Simulation summary

[HSE06 on r2SCAN geometries] InGaZnO4 (R3m) with Ce on 11.1% of the Ga sites (1.4×10²¹ cm⁻³), crystal with Ga and Zn in separate layers, periodic array of neutral dopants, at the undoped r2SCAN lattice, no spin-orbit coupling (remark: not checked against measurements): calculated mean energy of the majority-spin Ce f level in the gap (above the valence band edge) = 2.89 eV, calculated bottom of the majority-spin Ce f level in the gap (above the valence band edge) = 2.86 eV, calculated top of the majority-spin Ce f level in the gap (above the valence band edge) = 2.92 eV, filling of the majority-spin Ce f level in the gap = 100 %, share on Ce of the majority-spin Ce f level in the gap = 91 %